Calculated properties

According to DFT-r2SCAN, rutile HfO2 has a maximum zone-centre phonon frequency ω_max of the modelled cell of 801.1 cm⁻¹.
According to DSH, rhombohedral NbLi3S3Te (space group R3m) has a calculated direct gap Eg,dir of 4.617 eV.
According to DFT-r2SCAN, AuAsO2 (space group P21/m) has a volume of 15.6 Å^3/atom.
According to vdW-DF3-opt2, ZrAgZn4 (space group F-43m) has an electronic density of states near the Fermi level (within about 0.2 eV) of 0.658 states/eV per atom.
At the r2SCAN0 level, orthorhombic Ga3InP4 (space group Amm2) shows a calculated Eg of 2.92 eV.
According to DFT-PBEsol, tetragonal SnAuCu (space group I4/mmm) (+1% biaxial strain in the (001) plane) (remark: without LO-TO splitting) has a top zone-centre optical mode of 182 cm⁻¹.
According to DFT-HSE06, monoclinic GaAlIn2P3As (space group Cm) (+0.5% biaxial strain in the (010) plane) has a calculated Eg of 1.69 eV.
According to DFT-r2SCAN, rhombohedral Cd5S3SeTe (space group R3m) has a unit cell dimension a of 4.284 Å, a c-axis length of 52.59 Å, a D_calc of 5.154 g/cm3 and an average nearest-neighbor distance of 2.590 Å.
According to PET-MAD-S 1.6 (machine-learned potential), rhombohedral Hg4MgSe5 (space group R3m) has an elastic stiffness constant C44 of 11.98 GPa, a νH of 0.367, a polycrystalline longitudinal sound velocity of 3.040 km/s, a polycrystalline shear wave velocity of 1.391 km/s and an elastic Debye temperature θD of 151.8 K.
At the DFT-r2SCAN level, trigonal Cd8S3SeTe4 (space group P3m1) (remark: without LO-TO splitting) shows a top zone-centre optical mode of 283 cm⁻¹.
At the DFT-PBEsol level, rhombohedral PbIn2ZnCl6 (space group R3) shows an elastic Debye temperature θD of 114.4 K.
At the optB88-vdW level, trigonal Zn2Cd2LaBa (space group P-3m1) shows an electronic density of states near the Fermi level (within about 0.2 eV) of 0.924 states/eV per atom.
According to r2SCAN+SOC, tetragonal NiPd5 (space group P4/mmm) has a net magnetic moment μ of 0.42 μ_B/atom.
At the DFT-HSE06 level, monoclinic ZnAg2SiS2Te2 (space group C2) shows a volume of 25.2 Å^3/atom.
According to DFT-HSE06, rhombohedral Zn3Hg2S4Se (space group R3m) has a calculated Eg of 0.66 eV.
At the DFT (LDA) level, tetragonal ZnZrMg (space group P4/nmm) (+2.4% biaxial strain in the (001) plane) shows an electronic density of states near the Fermi level (within about 0.2 eV) of 0.691 states/eV per atom and a direction-averaged in-plane stress σip (positive for tension) of 1.193 GPa.
According to PET-OMAD-S (machine-learned potential), trigonal Zn2HgCdSe4 (space group P3m1) (+4.5% shear strain between [11-20] and [1-100]) has a ΔE vs. the undeformed cell of 2.780 meV atom⁻¹ and a shear stress of 0.767 GPa.
According to SevenNet-0 (machine-learned potential), tetragonal CuSr2LiO4 (space group P4/mmm) has a minimum optical phonon frequency ω_min at the Γ point (imaginary modes negative) of 91.26 cm⁻¹.
At the SevenNet-0 (machine-learned potential) level, W3Rh2Pt (space group P4/mmm) shows a minimum optical phonon frequency ω_min at the Γ point (imaginary modes negative) of 16.26 cm⁻¹.
According to DFT-HSE06, tetragonal ZnMgSe2 (space group I-42d) has a calculated direct gap Eg,dir of 2.969 eV and a harmonic average of the effective mass of holes over crystal directions of 0.404 m0.
At the vdW-DF-cx level, trigonal Sc2O (space group P-3m1) (remark: without LO-TO splitting) shows a top zone-centre optical mode of 416 cm⁻¹.
At the DFT-PBEsol level, rhombohedral Zn4Cd3Se7 (space group R3m) shows an elastic Debye temperature θD of 223.9 K.
At the DFT-r2SCAN level, orthorhombic Co2TaTiSi2 (space group Amm2) (-1.2% biaxial strain in the (010) plane) shows a unit cell dimension a of 3.781 Å, a b lattice parameter of 3.269 Å, a c-axis length of 12.51 Å, a D_calc of 8.652 g/cm3, an average nearest-neighbor distance of 2.441 Å and a shortest Co nearest-neighbour distance of 2.384 Å.
According to DFT-PBEsol, Y2Ti2SiGe (space group Imma) has an electronic density of states near the Fermi level (within about 0.4 eV) of 1.076 states/eV per atom, an arithmetic mean of the Voigt and Reuss shear moduli of 49.56 GPa, a modulus of elasticity (Hill average) of 126.7 GPa, a maximum zone-centre phonon frequency ω_max of the modelled cell of 304.4 cm⁻¹, an YTiGe–YTiSi mixing energy (P4/nmm endmembers as reference) of 0.094 meV atom⁻¹ and a νH of 0.278.